Y6Zn3Si2Ge (C2/m)
functional: HSE06
energy of formation: -0.55 eV/atom